{"compound": "KNaAg2Se2", "space_group": "P-3m1", "method": "GGA-PBEsol", "lowest zone-centre optic mode frequency (negative when imaginary) [cm-1]": 45.40}
{"compound": "Sn5S2Se2Te", "space_group": "R3m", "system": "under biaxial strain of +1.2% in the (10-10) plane", "method": "PET-OMat-S (machine-learned potential)", "E_strain [meV per atom]": 1.009, "mean in-plane stress σ_∥ (positive = tensile) [GPa]": 0.505}
{"compound": "delafossite CuGaO2", "method": "GGA-PBEsol", "formation energy [eV/atom]": -1.41}
{"compound": "MgCdZn2O4", "space_group": "P-42m", "method": "mBEEF", "formation energy [eV/atom]": -1.80}
{"compound": "SiHF3", "space_group": "Cmc21", "system": "at 3 GPa", "method": "rVV10", "average volume per atom [Å^3/atom]": 11.6}
{"compound": "CsZnSbBrCl5", "space_group": "P1", "method": "HSE06 hybrid DFT", "remark": "doubtful: it includes the strain energy of another functional's geometry", "mixing energy relative to CsZnSbCl6 and CsZnSbBr6 in the P312 structure [meV per atom]": -1.416}
{"compound": "ZrMn2Co2Cu", "space_group": "Imm2", "method": "r2SCAN meta-GGA", "remark": "not the ground state; doubtful: it relaxed to a cell whose proportions differ from the given one's by over 8%", "magnetic moment [Bohr magnetons per atom]": 1.47}
{"compound": "VFe2Cu", "space_group": "I-4m2", "system": "at the lattice parameters of VCuPd2", "method": "r2SCAN meta-GGA", "remark": "doubtful", "magnetic moment [Bohr magnetons per atom]": 0.80}
{"compound": "MgHfRuCu", "space_group": "F-43m", "method": "HSE06 hybrid DFT", "calculated band gap [eV]": 0.00}
{"compound": "Mg4ZnCd3In4", "space_group": "P-43m", "method": "r2SCAN meta-GGA", "lowest zone-centre optic mode frequency (negative when imaginary) [cm-1]": 59.94}
{"compound": "Cs2LiTlCl6", "space_group": "Fm-3m", "method": "HSE06 hybrid DFT", "calculated E_g (direct) [eV]": 2.848}
{"compound": "NaAgLiSb", "space_group": "P63mc", "method": "GGA-PBEsol", "lowest zone-centre optic mode frequency (negative when imaginary) [cm-1]": 44.04}
{"compound": "Nb2VRh", "space_group": "P4/mmm", "system": "under biaxial strain of +3% in the (001) plane", "method": "HSE06 hybrid DFT", "remark": "without LO-TO splitting", "highest phonon wavenumber at q = 0 (without LO–TO splitting) [cm-1]": 282}
{"compound": "Na2PbGeTeSe3", "space_group": "Cm", "method": "PET-MAD-S 1.6 (machine-learned potential)", "formation energy [eV/atom]": -0.77}
{"compound": "La2SeS3", "space_group": "Imm2", "method": "GGA-PBEsol", "static dielectric constant κ": 15.0}
{"compound": "RbNa2TaSe4", "space_group": "I-42m", "system": "at a pressure of 2 GPa", "method": "GGA-PBEsol", "remark": "without LO-TO splitting", "highest phonon wavenumber at q = 0 (without LO–TO splitting) [cm-1]": 278}